{"compound": "Ba2Au3", "space_group": "R-3m", "method": "MACE-MPA-0 (machine-learned potential)", "VRH shear modulus G [GPa]": 13.10, "Young's modulus (Voigt–Reuss–Hill average) [GPa]": 34.54, "C11 [GPa]": 56.93, "C12 [GPa]": 35.70, "C13 [GPa]": 19.32, "C33 [GPa]": 37.01}
{"compound": "Al6Ba4O12S", "space_group": "I-43m", "method": "r2SCAN meta-GGA", "VRH shear modulus G [GPa]": 39.80, "Young's modulus (Voigt–Reuss–Hill average) [GPa]": 103.8, "C11 [GPa]": 127.2, "C12 [GPa]": 68.89, "C44 [GPa]": 49.01}
{"compound": "Al5Rh2Mo", "space_group": "Cm", "method": "PET-OMAD-S (machine-learned potential)", "VRH shear modulus G [GPa]": 62.98, "Young's modulus (Voigt–Reuss–Hill average) [GPa]": 166.2, "Hill-averaged Poisson ratio": 0.320, "longitudinal wave velocity of the polycrystalline aggregate [km/s]": 6.136, "transverse elastic wave velocity in the polycrystal [km/s]": 3.159, "elastic-constant Debye temperature T_D [K]": 433.3}
{"compound": "MnLa2CaO6", "space_group": "R-3", "method": "MACE-MPA-0 (machine-learned potential)", "VRH shear modulus G [GPa]": 39.86, "Young's modulus (Voigt–Reuss–Hill average) [GPa]": 108.1, "C11 [GPa]": 213.2, "C12 [GPa]": 89.51, "C13 [GPa]": 77.10, "C33 [GPa]": 214.7}